DFT results

| formula | system | functional | remark | result |
|---|---|---|---|---|
| amorphous In-Ga oxide (In:Ga = 2:1) | O atom (bonded to 3 In and 1 Ga; to 2 In and 1 Ga without the defect; 2.81 Å from the defect) at an O vacancy holding two H (charge +2; as one H on metal and a hydroxyl; the missing O was bonded to 3 In and 1 Ga; nearest metals In at 2.1 Å, Ga at 2.1 Å, In at 2.4 Å, In at 2.6 Å and In at 3.3 Å) | LAK on r2SCAN geometries | such values missed their lab check; a learned potential made the glass | NQCC C_Q for ¹⁷O 4.07 MHz |
| bond scission of adsorbed RuO₃(OH) that gives RuO₄* and H* on ruthenium (101̄5) | - | rev-vdW-DF2 | this method puts whole depositions too far uphill | reaction energy relative to isolated adsorbed species, without coadsorbate interactions -0.13 eV |